DFT results

DFT-PBEsol predicts that monoclinic NaTe3 (space group C2/m, #12) has an average of the 9 shortest interatomic distances from the Na site of 3.531 Å.